With rev-vdW-DF2, we obtain for the reaction PH* → H* + P* on Al-terminated RuAl(100) a P-H distance in the transition state (breaking bond) of 1.89 Å, a magnitude of the transition state's imaginary frequency (rigid slab) of 530 cm-1, a net Bader charge on the adsorbate in the transition state of -1.81 e and a zero-point correction to the forward barrier of -0.06 eV.